r²SCAN+SOC predicts that the MnRh2Al(110) surface (#225) (4.2 Å film) has an E_surf of 2.11 J/m^2. HSE06 predicts that the MoPt2(110) surface (#71) (9.0 Å film) (remark: doubtful: it includes the strain energy of another functional's geometry) has an E_surf of 2.15 J/m^2. PET-MAD-S 1.6 (machine-learned potential) predicts that the K2CuNbS4(100) surface (#70) (5.5 Å film) has an E_surf of 1.02 J/m^2. HSE06 predicts that the Ni2Ag2In5Bi(11-20) surface (#156) (6.8 Å film) (remark: doubtful: it includes the strain energy of another functional's geometry) has an E_surf of 0.53 J/m^2. PBEsol predicts that the Cd2GeSe4(101) surface (#121) (21.0 Å film) has an E_surf of 0.28 J/m^2. r²SCAN predicts that the (100) surface of In5N2PAs2 (Imm2) (7.8 Å film) has an E_surf of 0.60 J/m^2. LDA gives the stannite copper cadmium germanium sulfide(100) surface (10.9 Å film) (remark: doubtful: it includes the strain energy of another functional's geometry) an E_surf of 1.07 J/m^2. HSE06 predicts that the V3Al(010) surface (#65) (4.2 Å film) (remark: doubtful: it includes the strain energy of another functional's geometry) has an E_surf of 2.09 J/m^2. PBEsol predicts that the BaFe2Si2(101) surface (#139) (11.4 Å film) has an E_surf of 1.51 J/m^2. PET-OMAD-S (machine-learned potential) predicts that the CsSnSbBr6(11-20) surface (#149) (7.4 Å film) has an E_surf of 0.10 J/m^2. r²SCAN predicts that the Nb2Co3Al(10-10) surface (#194) (4.2 Å film) has an E_surf of 2.95 J/m^2. MACE-MPA-0 (machine-learned potential) predicts that the (100) surface of Ag2CuSnTe4 (I-42m) (9.2 Å film) has an E_surf of 0.36 J/m^2. vdW-DF2 gives the (101) surface of Cu2O (P43212) (10.5 Å film) (remark: doubtful: it includes the strain energy of another functional's geometry) an E_surf of 0.39 J/m^2. WC gives the MgRhPdZn(110) surface (#216) (8.6 Å film) (remark: doubtful: it includes the strain energy of another functional's geometry) an E_surf of 1.60 J/m^2. HSE06 gives the (111) face of palladium silicide (Pd2Si) (#225) (13.1 Å film) (remark: doubtful: it includes the strain energy of another functional's geometry) an E_surf of 0.83 J/m^2. PBEsol predicts that the (001) surface of Ti2Ni3 (Cmcm) (4.3 Å film) has an E_surf of 2.03 J/m^2. optB88-vdW predicts that the Ta2Nb2C3(10-11) surface (#166) (10.7 Å film) (remark: doubtful: it includes the strain energy of another functional's geometry) has an E_surf of 3.11 J/m^2. HSE03 gives the CoPtZn2(110) surface (#225) (4.2 Å film) (remark: doubtful: it includes the strain energy of another functional's geometry) an E_surf of 0.52 J/m^2. PET-OMAD-S (machine-learned potential) predicts that the (10-10) face of potassium bismuth sulfide (KBiS2) (#164) (3.5 Å film) has an E_surf of 0.46 J/m^2. PET-OMAD-S (machine-learned potential) gives the Rh5Cu(101) surface (#123) (10.4 Å film) an E_surf of 2.44 J/m^2. PBEsol predicts that the Hf4FeGa(110) surface (#124) (9.0 Å film) has an E_surf of 1.82 J/m^2. N12 gives the Y2Co2Zn(100) surface (#71) (4.0 Å film) (remark: doubtful: it includes the strain energy of another functional's geometry) an E_surf of 1.46 J/m^2. r²SCAN predicts that the Sc6Te3SeS2(010) surface (#12) (17.4 Å film) has an E_surf of 1.02 J/m^2. HSE06 predicts that the RbKS(100) surface (#62) (12.2 Å film) has an E_surf of 0.24 J/m^2. r²SCAN+rVV10 predicts that the Cu2ZnAl2(100) surface (#59) (4.1 Å film) has an E_surf of 1.50 J/m^2. GAM gives the Pb2Cd2S3Te(010) surface (#8) (4.1 Å film) (remark: doubtful: it includes the strain energy of another functional's geometry) an E_surf of 0.06 J/m^2. PET-OMAD-S (machine-learned potential) gives the (110) surface of Ga7Al3 (C2/m) (3.8 Å film) an E_surf of 0.72 J/m^2. MS-B86bl gives the Au2SnSb(11-20) surface (#160) (4.1 Å film) (remark: doubtful: it includes the strain energy of another functional's geometry) an E_surf of 0.46 J/m^2. PET-OMat-S (machine-learned potential) predicts that the LaZnAsN(11-20) surface (#160) (7.9 Å film) has an E_surf of 0.70 J/m^2. PBEsol gives the YAuCuSi2(100) surface (#119) (10.1 Å film) an E_surf of 1.58 J/m^2. r²SCAN gives the In2AlAs2Sb(100) surface (#119) (8.6 Å film) an E_surf of 0.55 J/m^2. LDA gives the Ti5Sb3(101) surface (#140) (7.2 Å film) (remark: doubtful: it includes the strain energy of another functional's geometry) an E_surf of 1.34 J/m^2.